According to HSE, the (110) surface of InGaAlP3 (space group Cmc21) (11.6 Å film) has an average nearest-neighbor distance ⟨dNN⟩ of 2.361 Å, a separation of the film's two opposite outermost atomic planes of 11.10 Å and a shortest interatomic distance d_min of 2.266 Å. At the rev-vdW-DF2 level, TaS2H (space group R3m) shows a harmonic average of the effective mass of holes over crystal directions of 0.915 m_0, a modulus of rigidity (Hill average) of 37.78 GPa, a Hill Young's modulus EH of 93.34 GPa, a C11 of 240.9 GPa and a C12 of 71.78 GPa. According to HSEsol, a (110) slab of Sc5Co4Ga (space group P4/mmm, No. 123) (8.8 Å film) (remark: doubtful: it includes the strain energy of another functional's geometry) has a surface formation energy of 1.8 J m⁻². At the r2SCAN+D3(BJ) level, a neutral S vacancy (site 4 of 8) in TaW2MoS8 (space group Cm) (24-atom cell) shows an average nearest-neighbor outward relaxation at the defect site of -0.107 Å and a maximum host-atom displacement Δr_max of 0.146 Å. At the GGA-PBEsol level, TaMoSi (space group P-62m, No. 189) shows a cell volume per atom of 15 Å^3/atom. According to HSE, a (010) slab of Cu2TeSe3 (space group Cc, No. 9) (11.4 Å film) has a surface formation energy of 0.1 J m⁻². According to LDA, V3Mo5 (space group P4/mmm, No. 123) (remark: doubtful: it includes the strain energy of another functional's geometry) has a formation enthalpy of -0.1 eV atom⁻¹. At the GGA-PBEsol level, Pd_{Pt} in Pt2Ag (space group I4/mmm, No. 139) (1 in 18) shows a near-Fermi-level density of states (DOS, window half-width ≈ 0.4 eV) of 1.050 states/eV per atom. According to HSE, Fe_{In} (site 3 of 4) in In4NP2As (space group P1, No. 1) (1 in 16) (remark: doubtful: it includes the strain energy of another functional's geometry) has a substitution energy of 1.0 eV. At the MACE-MPA-0 (machine-learned potential) level, Y_{Sr} in Sr2Cu3InSn4 (space group C222, No. 21) (1 in 6) shows a substitution energy of 0.4 eV. According to PET-MAD-S 1.6 (machine-learned potential), Sr5N2Se2 (space group C2/m, No. 12) has a K0 of 47 GPa. According to HSE, RbCuMnTeS (space group C2221, No. 20) (remark: not the ground state) has a total magnetic moment per atom of 1.0 μB/atom. According to r²SCAN, HfPdSi (space group P21/m, No. 11) has an a-axis lattice constant of 6.572 Å, a unit cell dimension b of 3.900 Å and a cell length c of 11.27 Å. At the GGA-PBEsol level, a (100) slab of LaIr2In2 (space group I4/mmm, No. 139) (4.3 Å film) shows a WF of 3.9 eV. According to optB88-vdW, a (010) thin film of PtCoGe (about 9 Å thick (on the ordered crystal's own axes)) has a near-Fermi-level density of states (DOS, window half-width ≈ 0.2 eV) of 0.885 states/eV per atom. At the GGA-PBEsol level, Ce_{Sr} in SrCu2O3 (space group Cmmm, No. 65) (1 in 6) shows a substitution energy of -2.0 eV. At the GGA-PBEsol level, Rh4Co (space group I4/m, No. 87) shows a formation enthalpy of 0.0 eV atom⁻¹. According to optB86b-vdW, a (101) slab of W3RuIr2 (space group P4/mmm, No. 123) (10.7 Å film) has a calculated band gap Eg of 0.0 eV. At the r2SCAN+SOC level, Sc3PdGa5 (space group P-62m, No. 189) shows a near-Fermi-level density of states (DOS, window half-width ≈ 0.4 eV) of 0.265 states/eV per atom. At the r2SCAN+SOC level, neutral Si_{i} in LaZnSi (space group P63/mmc, No. 194) (36-atom cell, from the pure elements) (remark: doubtful: it includes the strain energy of another functional's geometry) shows a formation energy E_f of 1.1 eV. At the r²SCAN level, Ga6PAs5 (space group C2, No. 5) shows a formation enthalpy of -0.5 eV atom⁻¹. According to r2SCAN+rVV10, neutral Zn_{Ni} (site 1 of 2) in Ni4ZnO5 (space group C2/m, No. 12) (30-atom cell) (remark: not the ground state) has a total spin magnetic moment of the cell of 22 Bohr magnetons and a maximum site-projected spin moment of 1.691 Bohr magnetons. At the MS-B86bl level, α-SrGeP2O8 shows a calculated max. energy gap near EF of 5.103 eV and a calculated energy gap between occupied and unoccupied states of 5.103 eV. At the r2SCAN+rVV10 level, neutral V_{Y} (3-fold site) in Y8Ge5S (space group I-4, No. 82) (28-atom cell, from the pure elements) shows a formation energy E_f of 1.9 eV.